DFT results

With PBE, we obtain for the (010) surface of orthorhombic ZnGeN2 (Pna21) (16.2 Å film) an ionization potential (IP) of 6.0 eV. Calculations on the (11-20) surface of PtNiCuAl2 (P3m1) (8.1 Å film) with PBEsol yield a mean nearest-neighbor separation of 2.430 angstrom, a z_max − z_min of the slab's atomic positions of 6.207 angstrom and a shortest interatomic contact of 2.369 angstrom.